Calculations on a nanosheet of HfSnSeS$_3$ (uniaxial strain ε$_{yy}$ = -1.6%, y in-plane and ⊥ shortest lattice vector) with DFT-PBE yield an in-plane lateral strain of 0.300 %.